Computed values

KZnSb (P63/mmc), (11-20) surface, 9.0 Å film; r²SCAN; γ_surf 0.5 J/m^2
H6NC2OCl (P21/m), substitutional silicon on the nitrogen site (Si(N)), 1 in 4; rVV10; energy of substitution 3.3 eV
hafnium tin sulfide (HfSnS4) (Pmc21), sheet, 1 layer; TASK; electron affinity χ 5.9 eV
zirconium indium carbide (Zr6InC) (R-3); r²SCAN; unit-cell parameter a 8.642 Å; c-axis lattice parameter 7.815 Å
IrCo2Al intermetallic (P4/mmm), (110) facet, 5.5 Å film; PBEsol; γ_surf 2.8 J/m^2
titanium vanadium molybdenum carbide (Ti2VMoC4) (R3m), substitutional niobium on the titanium site (Nb(Ti)) (site 1 of 2), 1 in 8; r²SCAN; unit-cell parameter a 3.038 Å; c-axis lattice parameter 29.85 Å; mean distance between the dopant and its 6 nearest neighbours 2.186 Å; relative change in volume per atom 0.899 %
ScHf2Zn3 intermetallic (P4/mmm); HSE12s; atomic volume 18 Å^3/atom
Hf4MoPd (P4/mmm), (101) surface, 9.4 Å film; r²SCAN; γ_surf 2.2 J/m^2
Ti2AlC MAX phase (P63/mmc), Fe substituting for Al, 1 in 8; r²SCAN; unit-cell parameter a 3.048 Å; c-axis lattice parameter 13.70 Å; mean distance between the dopant and its 12 nearest neighbours 2.955 Å; relative change in volume per atom -0.553 %
PtZnCo7 intermetallic (Imm2); PBEsol; crystallographic density Dx 11.07 g cm⁻³; average nearest-neighbor distance 2.432 Å; unit-cell parameter a 3.548 Å; b lattice parameter 7.569 Å; c-axis lattice parameter 7.522 Å; mean Zn–neighbor distance (12 nearest neighbors) 2.541 Å
hafnium platinum aluminum antimonide (Hf2Pt2AlSb) (Fdd2), neutral hafnium on the platinum site (Hf(Pt)), 24-atom cell, from the pure elements; PBEsol; E_form 6.6 eV
(11-20)-oriented Ti2WSiC4 surface (P3m1), 4.8 Å film; r2SCAN+rVV10+SOC; ionization energy 4.2 eV